Computed values

We ran HSE06 on the (010) face of Zr3S (Cmcm) (10.0 Å film) and found that its calculated Eg is 0.00 eV.